Computed values

| Crystal | Symmetry | Case | Functional | Remark | Highest optical phonon frequency at Γ [cm-1] |
|---|---|---|---|---|---|
| Cd4SSe3 | Pmn2_1 | at 6 GPa | PET-OMAD-S (machine-learned potential) | without LO-TO splitting | 312 |
| Ga5Sc3N8 | P3m1 | - | PBEsol | without LO-TO splitting | 716 |